When a Pca2_1 HfO2 (001) slab in vacuum (4 cation layers) (polar c axis, in-plane lattice parameters relaxed, as-cut surface areas, clean surfaces, faces labeled by the as-cut polarization) is calculated with r2SCAN+rVV10 (remark: not checked against measurements; the film left that phase as it relaxed, and what it became depends on the search), the surface excess energy per unit area relative to the parent crystal, averaged over both sides is 1.478 J m⁻², the energy with respect to the bulk monoclinic (P21/c) phase is 649.1 meV per cation and the E_vac(P+ face) − E_vac(P− face) is 0.00 eV.